{"compound": "MgBi2F12", "space_group": "P-1", "method": "rVV10", "bulk modulus [GPa]": 24}
{"compound": "LaYRu4", "space_group": "F-43m", "method": "r2SCAN", "density of states within about 0.4 eV of the Fermi level [states/eV per atom]": 1.267}
{"compound": "BaMg5Ga2(010)", "space_group": "Immm", "system": "slab thickness = 12.2 Å", "method": "PBEsol", "remark": "doubtful", "density of states within about 0.2 eV of the Fermi level [states/eV per atom]": 0.467}
{"compound": "Sr4Sb2N", "space_group": "I4/mmm", "system": "(100) surface, 7.5 Å film", "method": "r2SCAN+SOC", "remark": "doubtful: it includes the strain energy of another functional's geometry", "surface energy [J/m2]": 0.7}
{"compound": "Nb7Ru", "space_group": "I4/mmm", "system": "point defect V_Ru^×, Nb-rich case, periodic cell with 32 atoms", "method": "MS0", "remark": "doubtful: it includes the strain energy of another functional's geometry", "formation energy [eV]": 3.1}
{"compound": "Ti4Nb4Si5Ge3", "space_group": "Pm", "method": "HSEsol", "density of states within about 0.4 eV of the Fermi level [states/eV per atom]": 0.384}
{"compound": "Ca3ZnAl3Ge2", "space_group": "P31m", "method": "r2SCAN", "lattice constant a [Å]": 7.039, "lattice constant c [Å]": 4.363}
{"compound": "orthorhombic cadmium stannate", "system": "point defect Ti_i^×, calculated in a cell of 28 atoms", "method": "r2SCAN+D3(BJ)-ATM", "computed widest gap near the Fermi level [eV]": 0.950, "computed gap between filled and empty levels [eV]": 0.104}
{"compound": "La3Pt2NiIn3", "space_group": "P-62m", "method": "LDA", "computed band gap [eV]": 0.0}
{"compound": "Ag2Al3", "space_group": "R-3m", "system": "neutral Al vacancy (next to 3 Ag and 9 Al), 35-atom cell, Al-rich", "method": "OFR2", "remark": "doubtful: it includes the strain energy of another functional's geometry", "formation energy [eV]": 0.9}
{"compound": "PtPd5Cu6", "space_group": "Cmmm", "method": "PET-OMat-S (machine-learned potential)", "shear modulus (Hill average) [GPa]": 42.71, "Young's modulus (Hill average) [GPa]": 117.4, "Poisson's ratio (Hill average)": 0.374, "longitudinal speed of sound in a polycrystal [km/s]": 4.343, "transverse speed of sound in a polycrystal [km/s]": 1.949, "elastic Debye temperature [K]": 273.9}
{"compound": "Mo4S5Se2Te", "system": "point defect V_Se^× (site 2 of 2) in a sheet, calculated in a cell of 36 atoms", "method": "r2SCAN", "remark": "doubtful", "ionization energy [eV]": 5.4}
{"compound": "Na10CuAgAs4", "space_group": "P2/m", "method": "rSCAN", "remark": "doubtful: it includes the strain energy of another functional's geometry", "formation energy [eV/atom]": -0.5}
{"compound": "Cs2NaVO4(010)", "space_group": "P21/m", "system": "slab thickness = 15.3 Å", "method": "HSE03+SOC", "computed band gap [eV]": 4.7}
{"compound": "Hf4Zr3Ti", "space_group": "Pmn21", "system": "(010) surface, 12.6 Å film", "method": "PBEsol", "remark": "doubtful", "density of states within about 0.2 eV of the Fermi level [states/eV per atom]": 0.968}
{"compound": "YIr2O6", "system": "thin film exposing the (11-20) face, ~10 Å thick, indexed on the ordered crystal's axes, outermost O replaced by C", "method": "PBEsol", "density of states within about 0.2 eV of the Fermi level [states/eV per atom]": 0.426}